{"formula": "InAlAsSb", "sg": "Pmmn", "case": "(100) surface, 12.5 Å film", "xc": "r²SCAN", "remark": "doubtful: it includes the strain energy of another functional's geometry", "surface energy [J/m²]": 0.29}
{"formula": "Pd₅Se₄", "sg": "P2₁/c", "case": "(100)-oriented surface, 12.9 Å thick", "xc": "GGA-PBEsol", "surface energy [J/m²]": 1.03}
{"formula": "MgSc₄Zr", "sg": "P4/mmm", "case": "(110)-oriented surface, 11.3 Å thick", "xc": "GGA-PBEsol", "surface energy [J/m²]": 1.26}
{"formula": "MgRh2", "sg": "P63/mmc", "case": "(10-10) surface, 4.4 Å film", "xc": "HSE", "remark": "doubtful: it includes the strain energy of another functional's geometry", "surface energy [J/m²]": 1.74}
{"formula": "Ta₃W₅", "sg": "P4/mmm", "case": "(110)-oriented surface, 11.3 Å thick", "xc": "EAM (force field)", "surface energy [J/m²]": 2.28}
{"formula": "Nb (niobium)", "sg": "Fd3̄m", "case": "(111)-oriented surface, 11.0 Å thick", "xc": "WC", "remark": "doubtful: it includes the strain energy of another functional's geometry", "surface energy [J/m²]": 2.56, "measured": "Nb (Im-3m): mean surface energy 2.1 J/m² (high temperature, near melting point)"}
{"formula": "Fe₅Pt₄Pd", "sg": "P4/mmm", "case": "(110)-oriented surface, 3.8 Å thick", "xc": "r²SCAN", "surface energy [J/m²]": 2.15}
{"formula": "Fe₅PtPdNi₃", "sg": "Amm2", "case": "(010)-oriented surface, 7.2 Å thick", "xc": "HSE", "remark": "doubtful: it includes the strain energy of another functional's geometry", "surface energy [J/m²]": 1.99}
{"formula": "CaNi₂O₅", "sg": "Pmmn", "case": "(100)-oriented surface, 8.9 Å thick", "xc": "GGA-PBEsol", "remark": "doubtful: the cells may be in different spin or electronic states, so their differences needn't come from the stated change", "surface energy [J/m²]": 0.52}
{"formula": "In₄GaAs₃Sb₂", "sg": "R3m", "case": "(112̄0)-oriented surface, 6.6 Å thick", "xc": "HSE12+SOC", "remark": "doubtful: it includes the strain energy of another functional's geometry", "surface energy [J/m²]": 0.48}
{"formula": "Ca₄Al₂N", "sg": "I4₁/amd", "case": "(110)-oriented surface, 6.8 Å thick", "xc": "r2SCAN+D3(BJ)-ATM", "surface energy [J/m²]": 1.08}
{"formula": "NiCu₂Sn₄", "sg": "C2/m", "case": "(001)-oriented surface, 10.3 Å thick", "xc": "HSEsol", "remark": "doubtful: it includes the strain energy of another functional's geometry", "surface energy [J/m²]": 0.84}
{"formula": "Mg₄Pd₃Au", "sg": "R3̄m", "case": "(112̄0)-oriented surface, 11.2 Å thick", "xc": "r²SCAN", "surface energy [J/m²]": 1.11}
{"formula": "TiNbMo₂N₄", "sg": "P6̄m2", "case": "(112̄0)-oriented surface, 7.1 Å thick", "xc": "BEEF-vdW", "remark": "doubtful: it includes the strain energy of another functional's geometry", "surface energy [J/m²]": 2.56}
{"formula": "Cd₃Se₂Te", "sg": "Imm2", "case": "(010)-oriented surface, 13.2 Å thick", "xc": "HISS", "remark": "doubtful: it includes the strain energy of another functional's geometry", "surface energy [J/m²]": 0.36}
{"formula": "Sr₂CdAs₂", "sg": "Cmc2₁", "case": "(100)-oriented surface, 6.6 Å thick", "xc": "r2SCAN+D3(BJ)-ATM", "surface energy [J/m²]": 1.06}
{"formula": "HfPd2Cu", "sg": "P4/mmm", "case": "(110) surface, 4.7 Å film", "xc": "r2SCAN+rVV10+SOC", "remark": "doubtful: it includes the strain energy of another functional's geometry", "surface energy [J/m²]": 1.77}
{"formula": "galena (PbS)", "sg": "Fm-3m", "case": "(110) surface, 6.3 Å film", "xc": "GGA-PBEsol", "surface energy [J/m²]": 0.65}
{"formula": "BaSbAs", "sg": "P3m1", "case": "(112̄0)-oriented surface, 9.6 Å thick", "xc": "r²SCAN", "surface energy [J/m²]": 0.32}
{"formula": "HfO2", "sg": "P42/nmc", "case": "(101) surface, 5.8 Å film", "xc": "GGA-PBEsol", "surface energy [J/m²]": 1.18}
{"formula": "Pd₂NiTe₆", "sg": "P3̄1m", "case": "(101̄0)-oriented surface, 11.9 Å thick", "xc": "r²SCAN", "surface energy [J/m²]": 0.59}
{"formula": "Sc₆MnAs₂", "sg": "P6̄2m", "case": "(101̄0)-oriented surface, 18.7 Å thick", "xc": "r²SCAN", "surface energy [J/m²]": 1.10}
{"formula": "TiV₃", "sg": "P4/nmm", "case": "(100)-oriented surface, 4.5 Å thick", "xc": "DFT-LDA", "remark": "doubtful: it includes the strain energy of another functional's geometry", "surface energy [J/m²]": 2.53}
{"formula": "TaMoO₄", "sg": "Cmmm", "case": "(100)-oriented surface, 6.9 Å thick", "xc": "HSE", "remark": "doubtful: it includes the strain energy of another functional's geometry", "surface energy [J/m²]": 0.86}